DFT results

Formula & Symmetry & System & Functional & Remark & Result \\
\hline
a Si dangling bond (backed by two O and one Si) near the interface of SiO2 on Si0.75Ge0.25(110) strained to Si & - & 1.4 Å into the amorphous SiO2 from interface 1, total charge 0, reaction: Si-H + H2O → Si-OH + H2 & RPBE + transition-state theory with a kT/h prefactor & one path at one site in one model; the products have a lower arrangement; not checked against measurements & base-10 logarithm of the reverse rate constant (s⁻¹) including zero-point energy at 125 °C -5.1; base-10 logarithm of the reverse rate constant (s⁻¹) including zero-point energy at 400 °C 2.5 \\
Ta(NMe2)5 adsorbed on fluorinated monoclinic HfO2(-111), with 18.3 F per nm² & - & undissociated, 0.76 molecules/nm² & ωB97M-V//r²SCAN+rVV10 & not checked against measurements; the surface is metastable, as it has a lower form; a bond of the surface opens & adsorbate binding energy E$_{b}$ (more negative = stronger binding) -2.00 eV \\
bixbyite In2O3 & Ia-3 & Fe migration by the interstitial mechanism, path: the lowest for long-range travel, charge +2 & DFT (PBEsol) & a rival form or path lies close; the supercell may bias an open shell's anisotropy; not checked against measurements & biaxial strain sensitivity of the activation energy for migration, (001) plane, tension positive, signed minimum over orientations -64 meV/%; strain derivative of the migration barrier for biaxial strain in the (001) plane (tensile positive), maximum over orientations -35 meV/%; minimum strain derivative of the migration barrier over orientations, uniaxial stress along [110] (tensile strain positive) -48 meV/%; largest (most positive) strain coefficient of the migration energy among orientations, under uniaxial tension along [110] 4 meV/% \\
the gas-phase dissociative ionization e⁻ + V(NMe2)2 → V(NMe2)⁺ + NMe2 + 2 e⁻ & - & - & ωB97M-V//ωB97X-D3(BJ) & not checked against measurements & thermodynamic threshold (T = 0 K) 9.24 eV \\
amorphous Si$_{36}$N$_{22}$C$_{28}$H$_{54}$ (SiCN:H, [H] = 39 at.%) & - & one triplet O2 molecule & transition-state theory on rev-vdW-DF2 on r²SCAN+rVV10 geometries & not checked against measurements; the glass is a bond-switching model; the search can miss sites where the gas takes an electron or reacts; uncertain by an order of magnitude or more; a real film may be far more permeable & median log10 gas permeability over 5 cells (mol·m⁻¹·s⁻¹·Pa⁻¹, dilute limit, 25 °C) -20.8; median log10 gas permeability over 5 cells (mol·m⁻¹·s⁻¹·Pa⁻¹, dilute limit, 200 °C) -18.6; median log10 gas permeability over 5 cells (mol·m⁻¹·s⁻¹·Pa⁻¹, dilute limit, 400 °C) -17.4 \\
rhombohedral TiBaO$_{3}$ & #160 & As-for-Ba substitution (AsBa) & r²SCAN with HSE06 band edges & the host's gap is unsure & charge-state transition level (1+/3+) referenced to the VBM 0.44 eV; charge-state transition level (1+/3+) under the CBM 3.52 eV \\
the reaction CoH(PF3)4* → Co(PF3)4* + H* on Al/Co-terminated CoAl(110) precovered with 1.9 PF3 per nm² & - & 1.6 nm² cell & RPBE//rev-vdW-DF2 & the program warned about an electronic state & TS energy vs. gas-phase reactant 1.17 eV; transition-state energy relative to that on the clean surface, both referenced to the gas phase 0.08 eV \\
gas-phase reaction [Sr(acac)2]2 → 2 Sr(acac)2 & - & acac: acetylacetonato & a collision-limit estimate on r²SCAN-D4//PBE0-D3(BJ) & not checked against measurements & upper limit of log10 k∞ (k∞ in s⁻¹) at 200 °C 0.3; upper limit of log10 k∞ (k∞ in s⁻¹) at 300 °C 3.6; upper limit of log10 k∞ (k∞ in s⁻¹) at 400 °C 5.9 \\
beta-Si$_{3}$N$_{4}$ & #176 & O-Ge pair (ON–GeSi), charge 0, spin 1/2, on the N site with 3 Si at a mean 1.73 Å, about Cs symmetry, nucleus: Si with 4 N at 1.71 to 1.74 Å, 2.9 Å from the atom with the most spin, mean of 2 alike & DD-PBE0 on HSE06 geometries & this charge is never the stable one & spin density integrated over the atom's Voronoi cell 0.001 electrons \\
the reaction Ru(dmbd)(CO)3* → Ru(CO)3* + dmbd* on Ru(0001) precovered with 0.6 dmbd per nm² & - & 1.59 nm² cell, dmbd: 2,3-dimethylbutadiene & harmonic transition-state theory on rev-vdW-DF2 & this method missed its lab check on clean surfaces' barriers; DFT didn't follow the whole path; may be too fast, as any rise to the separated fragments isn't counted & decadic logarithm of the reactive sticking coefficient at 300 °C in the absence of blocking by the layer 0.0 \\
the aqueous conversion of [BiF(OH)(H2O)3]⁺ (distorted square pyramidal, singlet) to [BiF(OH)(H2O)4]⁺ (pentagonal pyramidal, singlet) & - & balanced by liquid water & r²SCAN-D4/SMD//B3LYP-D4 with no outer waters & not checked against measurements & ΔG⦵ at 25 °C 2.3 kJ/mol \\
aqueous-phase deprotonation reaction C$_{6}$H$_{6}$N$_{3}$⁺ → C$_{6}$H$_{5}$N$_{3}$ + H⁺ & - & ligand, in any protonation state: benzotriazole & r²SCAN-D4/SMD//B3LYP-D4 with no outer waters and a literature proton hydration energy & the same calculation in ωB97M-V/SMD missed its lab check; the method's mean absolute error on like measurements is 3.4 log units & acidity constant pK_a at 25 °C -1.7 \\
gas-phase protolysis WH2Cp2 + HCOOH → WH2(HCOO)Cp + CpH & - & - & PW6B95-D3(BJ)//ωB97X-D3(BJ) & the same calculation in ωB97M-V missed its lab check on activation energies; the saddle lies below the separated products & ΔH‡ (298 K, singlet path, vs. separated reactants) 125.9 kJ/mol \\
zinc blende GaSb & #216 & P-for-Ga substitution (PGa) & HSE06 hybrid DFT & an unsure finite-size correction; unreliable, as a larger cell changes the relaxation energy greatly & Franck-Condon shift d$_{FC}$ for capture of a hole by a center of charge 0 0.14 eV; mean phonon energy of the q → q + 1 hole-capture transition with q = 0 20 meV \\
dimerized Si$_{0.5}$Ge$_{0.5}$(100)-(2×1) with all dimer atoms singly capped by chlorine & - & etch step (*Ge)SiCl3 → *GeCl + SiCl2(g) (SiCl2 leaving; once the site has reacted with 2 Cl2), at the Si that starts bonded to Cl at 2.07, Cl at 2.07, Cl at 2.08, Cl at 2.69 and Ge at 2.55 Å, whose 2.07 Å bond breaks, whose 2.55 Å bond breaks, 1.22 nm² cell & HSE06-D3(BJ)//r²SCAN+rVV10 with a ωB97M-V cluster correction & not checked against measurements; includes the strain of a crowded layer; may include the relief of strain in an etched pit; one random arrangement of the alloy; other bonds change too & reaction energy (to the adsorbed products, before desorption) 0.97 eV \\
C vacancy near the SiO$_{2}$/4H-SiC interface, with SiO$_{2}$ on both polar faces & - & 1.3 Å deep in 4H-SiC from interface 1, SiO$_{2}$ on the (0001) Si face, 4-fold Si-coordinated site & TASK & one site in one model; shallow levels aren't counted; the defect moves or rebonds away from this site; includes a wider rearrangement of the stack & thermodynamically stable charge state with E$_{F}$ at the 4H-SiC valence band maximum 2 e; q at E$_{F}$ = E$_{CBM}$ (4H-SiC) -2 e \\